{"formula": "hexagonal ScHfSn", "sg": "P6₃/mmc", "xc": "r2SCAN", "surface energy of the lowest termination of the easiest face [J/m²]": 1.10, "work function of the lowest termination of the easiest face [eV]": 3.51}
{"formula": "orthorhombic SrNiGe", "sg": "Pnma", "case": "(001)-oriented surface, NM calculation", "xc": "r2SCAN", "work function [eV]": 2.59}